Formula	Space group	Case	Method	Result
T2-MgAl2C2	P-3m1	-	an optimally tuned hybrid	calculated E_gap 2.6 eV
PtSc2Si3	P21/m, no. 11	-	DFT-r2SCAN	volume per atom 16 A^3/atom
Ti48AgS24	Pm, no. 6	spin-unpolarized	DFT-r2SCAN	formation energy per atom -1.2 eV atom⁻¹
sodalite-type Al6Ca4O13	-	(110) surface plane	r2SCAN+rVV10	surface energy per unit area 1.4 J/m²